Simulation summary

- m-zirconium oxide, fluorine-scandium pair (FO–ScZr), charge +1, spin 1/2, on the O site with 3 Zr at a mean 2.09 Å, about C1 symmetry, nucleus: Zr with 7 O at 2.04 to 2.26 Å, 2.26 Å from the atom with the most spin: DFT-HSE06 (remark: the isotropic part is numerically unsure by about 3 MHz; the isotropic part lacks core polarization) A(⁹¹Zr) principal value (smallest in magnitude) 7.59 MHz, intermediate-magnitude principal value of the ⁹¹Zr hyperfine tensor 8.32 MHz, A(⁹¹Zr) principal value (largest in magnitude) 9.45 MHz
- ordered Hf0.5Zr0.5O2 (space group Pc, no. 7), tungsten-vacancy pair (WHf–VHf), polar orthorhombic phase, Hf and Zr in alternate (001) planes, charge -3, spin 1/2, about C1 symmetry, nucleus: Zr with 7 O at 2.04 to 2.27 Å, 3.49 Å from the atom with the most spin: DFT-HSE06 (remark: hardly checked against measurements for such a metal; the isotropic part is numerically unsure by about 3 MHz; the isotropic part lacks core polarization) A(⁹¹Zr) principal value (smallest in magnitude) -5.27 MHz, intermediate-magnitude principal value of the ⁹¹Zr hyperfine tensor -5.91 MHz, A(⁹¹Zr) principal value (largest in magnitude) -6.44 MHz